crystal, space group, system, functional, unit-cell edge length a [Å], mean dopant–neighbour distance over the 6 closest atoms [Å], relative change in volume per atom [%]
YIn3N4, No. 221, "Si incorporated on the N sublattice (next to 6 In), 1 in 16", DFT (r2SCAN), 4.802, 2.566, 4.497